Calculated properties

We ran r2SCAN+D3(BJ)-ATM on Ag2CuInS4 (100) (I-4, tetragonal) (d_slab = 11.2 Å) (remark: doubtful: it includes the strain energy of another functional's geometry) and found that its surface energy is 0.52 J/m².